| Formula | Case | Method | Remark | E_kin(reflected Xe) [eV] | Reflected Xe energy as a percentage of its incident energy [%] | Angle of reflection θ_r of Xe relative to the normal [degrees] | Scattering angle of reflected Xe relative to the incident direction [degrees] |
|---|---|---|---|---|---|---|---|
| bare Pt(111) surface | one impact of a neutral 4 eV Xe atom, impact at 45° to the surface normal on a slab at 0 K, incoming line at perpendicular distances of 1.30 and 0.93 Å from two uppermost Pt atoms | r²SCAN molecular dynamics | not checked against measurements; one trajectory, not a mean | 2.15 | 53.7 | 53 | 83 |